B1 F1 Se1 (P3m1) by PET-MAD-S 1.6+D3(BJ) (machine-learned potential) -> bulk modulus 33 GPa